DFT results

Crystal; Symmetry; Method; Remark; Energy of mixing from Li2O and Li2S in the Fm-3m structure [meV/atom]
Li4SO; P4/mmm; r²SCAN; doubtful: the cell and its end members may not have kept one structure; 137.6
Li8SO3; Pm-3m; GGA-PBE; doubtful: the cell and its end members may not have kept one structure; 108.4